First-principles data

When Y₂Zn₂TaN₅ (Pm) is calculated with DFT (r2SCAN), the heat of formation is -1.15 eV/atom.
When post-aragonite SrCO3 (Pmmn) is calculated with a fit to the RPA's screening (on r2SCAN's bands), the screening parameter μ is 1.49 Å⁻¹.